Formula, Case, Functional, Remark, Result
bare (100) face of TiN, "C atom (bonded to 2 H, C and I) of intact adsorbed EtI, adsorption density 0.86 nm⁻²", r2SCAN on r2SCAN+rVV10 geometries, -, "net Bader charge of the carbon atom in the ground state -0.18 e; Bader charge on C in the core-hole state, including the charge of the hole -1.08 e; Bader electrons gained by the adsorbate upon core-hole creation (overestimates the charge transfer) 1.13"
(101) surface of α-cristobalite SiO2 with a single-silanol density of 4.9 nm⁻², "C atom (in C2H2; bonded to H and C, and to Si of the surface) of reacted C2H2 (turned into C2H3O (with OH from the slab, on Si)), adsorption density 0.61 nm⁻²", r2SCAN on r2SCAN+rVV10 geometries, other products may be lower, "net Bader charge of the carbon atom in the ground state -0.51 e; Bader charge on C in the core-hole state, including the charge of the hole -1.52 e; Bader electrons gained by the adsorbate upon core-hole creation (overestimates the charge transfer) 0.34"
gaseous phenol, "C atom (bonded to H and 2 C; the highest in binding energy of 3 such; one of 2 alike), molecule in isolation", r2SCAN on r2SCAN+rVV10 geometries, -, "net Bader charge of the carbon atom in the ground state -0.14 e; Bader charge on C in the core-hole state, including the charge of the hole -1.20 e; CLS_max − CLS_min for C 1s over like atoms (initial state) 0.05 eV"
"hydroxylated monoclinic HfO2(-111) slab carrying 2.3 terminal OH groups, 2.3 bridging OH groups and 2.3 H2O molecules per square nanometer of surface", "C atom (in C2H3O2; bonded to 2 O and C) of reacted acetic acid (split into C2H3O2 (on Hf) and H (on O)), adsorption density 0.76 nm⁻²", r2SCAN on r2SCAN+rVV10 geometries, "other products may be lower; less sure, as electrons probably drifted into a level that the hole pulls down", "Bader charge on C in the core-hole state, including the charge of the hole 0.47 e; Bader electrons gained by the adsorbate upon core-hole creation (overestimates the charge transfer) 0.23"
bare (110) face of NiAl, "C atom (bonded to 3 H and N; one of 8 alike) of intact adsorbed Zr(NMe2)4, adsorption density 1.08 nm⁻²", r2SCAN on r2SCAN+rVV10 geometries, -, "net Bader charge of the carbon atom in the ground state 0.32 e; Bader charge on C in the core-hole state, including the charge of the hole -0.81 e; Bader electrons gained by the adsorbate upon core-hole creation (overestimates the charge transfer) 0.48; CLS_max − CLS_min for C 1s over like atoms (initial state) 0.50 eV"
bare alpha-Al2O3 (0001), "C atom (in CH3; bonded to 3 H, and to Al of the surface) of reacted SiMe3F (split into C2H6FSi (on Al and O) and CH3 (on Al)), adsorption density 0.73 nm⁻²", r2SCAN on r2SCAN+rVV10 geometries, other products may be lower, "net Bader charge of the carbon atom in the ground state -0.71 e; Bader charge on C in the core-hole state, including the charge of the hole -1.35 e; Bader electrons gained by the adsorbate upon core-hole creation (overestimates the charge transfer) 0.15"
gaseous (tert-butylimido)tris(diethylamido)tantalum (Ta(NtBu)(NEt2)3), "C atom (bonded to 2 H, N and C; one of 6 alike), molecule in isolation", r2SCAN on r2SCAN+rVV10 geometries, -, "net Bader charge of the carbon atom in the ground state 0.40 e; Bader charge on C in the core-hole state, including the charge of the hole -0.72 e; CLS_max − CLS_min for C 1s over like atoms (initial state) 0.40 eV"
bare Pnma-NiSi(010) (shortest cell edge along b), "C atom (in C6H18N3Si; bonded to 3 H and N; one of 6 alike) of reacted SiH(NMe2)3 (split into C6H18N3Si (on Si) and H (on Ni)), adsorption density 0.89 nm⁻²", r2SCAN on r2SCAN+rVV10 geometries, "the thin slab distorts; the surface is metastable, as it has a lower form; other products may be lower; the hole is probably overscreened in this small cell", "Bader charge on C in the core-hole state, including the charge of the hole -0.79 e; Bader electrons gained by the adsorbate upon core-hole creation (overestimates the charge transfer) 0.57"
clean W(110), "C atom (in CH3; bonded to 3 H, and to 3 W of the surface) of reacted SiMe2(NMe2)2 (split into C5H15N2Si (on W) and CH3 (on W)), adsorption density 0.88 nm⁻²", r2SCAN on r2SCAN+rVV10 geometries, other products may be lower, "net Bader charge of the carbon atom in the ground state -0.56 e; Bader charge on C in the core-hole state, including the charge of the hole -1.29 e; Bader electrons gained by the adsorbate upon core-hole creation (overestimates the charge transfer) 0.63"
O(2×1)/Mo(110) with threefold-hollow adsorption at θ_O = 0.5, "C atom (bonded to 2 N, and to Mo of the surface) of intact adsorbed 1,3-dimethylimidazol-2-ylidene, adsorption density 0.89 nm⁻²", r2SCAN on r2SCAN+rVV10 geometries, -, "net Bader charge of the carbon atom in the ground state 0.74 e; Bader charge on C in the core-hole state, including the charge of the hole -0.17 e; Bader electrons gained by the adsorbate upon core-hole creation (overestimates the charge transfer) 0.79"
"bare Si(100), with buckled dimers (p(2×2))", "C atom (bonded to 2 C and O) of intact adsorbed acetylacetone (enol), coverage 0.85 per nm²", r2SCAN on r2SCAN+rVV10 geometries, "at best metastable, as a reacted form is lower; less sure, as electrons probably drifted into a level that the hole pulls down", "Bader charge on C in the core-hole state, including the charge of the hole -0.64 e; Bader electrons gained by the adsorbate upon core-hole creation (overestimates the charge transfer) 0.28"
β-Si3N4(0001) with 6.0 NH2 and 6.0 NH per nm², "C atom (in C4H11NSi; bonded to H, N and C) of the adsorbed product of the step N-SiH2(NEt2)* + H → N-SiH2(NEtCHMe)* + H2 (earlier: SiH2(NEt2)2 binds at N-H and loses NEt2 as HNEt2), coverage 0.67 per nm²", r2SCAN on r2SCAN+rVV10 geometries, the product may have lower forms, "net Bader charge of the carbon atom in the ground state 0.34 e; Bader charge on C in the core-hole state, including the charge of the hole -0.63 e; m_spin at the C site (ground state) 0.40 μB; on-site spin magnetic moment μs of C (XPS final state, with core hole) 0.28 μB; Bader electrons gained by the adsorbate upon core-hole creation (overestimates the charge transfer) 0.17"
clean Rh(111), "C atom (bonded to O and 2 C, and to Rh of the surface; C-O 1.40 Å, C-C 1.44 to 1.51 Å, C-surface Rh 2.08 Å) of intact adsorbed hexafluoroacetylacetone (enol), adsorption density 1.01 nm⁻²", r2SCAN on r2SCAN+rVV10 geometries, -, "net Bader charge of the carbon atom in the ground state 0.49 e; Bader charge on C in the core-hole state, including the charge of the hole -0.52 e; Bader electrons gained by the adsorbate upon core-hole creation (overestimates the charge transfer) 0.85"
bare a-InGaZnO4, "C atom (bonded to 3 H and C; C-C 1.53 Å; 0.3 Å below the adsorbate-free surface's top heavy atom) of intact adsorbed GaEt3, adsorption density 0.86 nm⁻²", r2SCAN on r2SCAN+rVV10 geometries, "one small patch, and a learned potential made the glass; partly dissociated, with a bond stretched by over 18%; at best metastable, as a reacted form is lower", "net Bader charge of the carbon atom in the ground state -0.04 e; Bader charge on C in the core-hole state, including the charge of the hole -1.12 e; Bader electrons gained by the adsorbate upon core-hole creation (overestimates the charge transfer) 0.11"
bare Ru(0001), "C atom (bonded to 3 H and C; C-C 1.53 Å) of intact adsorbed AlEt3, coverage 0.99 per nm²", r2SCAN on r2SCAN+rVV10 geometries, "partly dissociated, with a bond stretched by over 18%", "net Bader charge of the carbon atom in the ground state 0.03 e; Bader charge on C in the core-hole state, including the charge of the hole -1.08 e; Bader electrons gained by the adsorbate upon core-hole creation (overestimates the charge transfer) 0.49"
gaseous tris(dimethylamido)aluminium dimer ([Al(NMe2)3]2), "C atom (bonded to 3 H and N; C-N 1.48 Å; one of 4 alike), isolated molecule", r2SCAN on r2SCAN+rVV10 geometries, -, "net Bader charge of the carbon atom in the ground state 0.28 e; Bader charge on C in the core-hole state, including the charge of the hole -0.78 e; CLS_max − CLS_min for C 1s over like atoms (initial state) 0.13 eV"
clean Ir(111), "C atom (in C5H5Ru; bonded to H, 2 C and Ru; one of 5 alike) of the adsorbed product of the step RuCp2 → Ru(C5H5)* + C5H5*, adsorption density 0.98 nm⁻²", r2SCAN on r2SCAN+rVV10 geometries, the product may have lower forms, "net Bader charge of the carbon atom in the ground state -0.19 e; Bader charge on C in the core-hole state, including the charge of the hole -1.24 e; Bader electrons gained by the adsorbate upon core-hole creation (overestimates the charge transfer) 0.88; CLS_max − CLS_min for C 1s over like atoms (initial state) 0.06 eV"
clean Co(0001), "C atom (bonded to H and 2 C) of intact adsorbed aniline, adsorption density 1.19 nm⁻²", r2SCAN on r2SCAN+rVV10 geometries, -, "net Bader charge of the carbon atom in the ground state -0.16 e; Bader charge on C in the core-hole state, including the charge of the hole -1.23 e; Bader electrons gained by the adsorbate upon core-hole creation (overestimates the charge transfer) 0.85"
clean Cu(111), "C atom (in C5O5W; bonded to O and W; one of 3 alike) of reacted W(CO)6 (split into C5O5W (on Cu) and CO (on Cu)), adsorption density 1.14 nm⁻²", r2SCAN on r2SCAN+rVV10 geometries, other products may be lower, "net Bader charge of the carbon atom in the ground state 0.83 e; Bader charge on C in the core-hole state, including the charge of the hole 0.20 e; Bader electrons gained by the adsorbate upon core-hole creation (overestimates the charge transfer) 0.88"
gaseous diethyltellurium (TeEt2), "C atom (bonded to 3 H and C; one of 2 alike), molecule in isolation", r2SCAN on r2SCAN+rVV10 geometries, -, "net Bader charge of the carbon atom in the ground state 0.00 e; Bader charge on C in the core-hole state, including the charge of the hole -1.11 e"